Task: estimate the r²SCAN+rVV10 result for the (11-23) surface plane of CdGa₄Sb₄Se (No. 160).
Answer: surface energy σ 0.76 J m-2

Task: estimate the r²SCAN+rVV10 result for wittichenite BiCu₃S₃.
Answer: ΔE_f -0.30 eV atom⁻¹
Experimentally, BiCu3S3 (P212121) has a formation enthalpy of -209.9 kJ/mol (298 K, EMF).

Q: What does r2SCAN give for the (4 0 -1) surface plane of Fe₇Ni₃ (No. 12)?
A: The work function φ is 4.40 eV.

Task: estimate the DD-RSH-CAM with spin-orbit coupling result for AgCd₂GaSe₄ (No. 121).
Answer: calculated electronic band gap 1.85 eV
Measurements on AgCd2GaSe4 (phase not stated) find a band gap of 1.7 eV (293 K, approximate value).

Task: estimate the r²SCAN+rVV10 result for ordered Tl₂Te₀.₅Se₂.₅ (No. 87).
Answer: net spin moment 0.00 μB/atom

Q: What does r2SCAN give for the (4 1 0) surface plane of Pt₂Ge₃ (No. 62)?
A: The work function φ is 4.76 eV.

Q: What does r2SCAN give for La₂Mn₂O₃Se₂ (No. 139)?
A: The mean atomic volume is 18.0 Å³ per atom.

Task: estimate the r²SCAN+rVV10 result for CsBiCdTe3 (Cmcm).
Answer: mean atomic volume 37.6 Å³ per atom

Q: What does r2SCAN give for YRh₅ (No. 191)?
A: The net spin moment is 0.00 μB/atom.

Task: estimate the r²SCAN+rVV10 result for the (1 1 0) surface plane of Nb₆FeRh (No. 200).
Answer: work function φ 3.67 eV

Task: estimate the r²SCAN+rVV10 result for ordered Ba₀.₇₅Ca₀.₂₅ZrO₃ (No. 107).
Answer: mean atomic volume 14.4 Å³ per atom

Q: What does r2SCAN give for In₄Sb₂O₉ (No. 55)?
A: The ΔE_f is -1.63 eV atom⁻¹.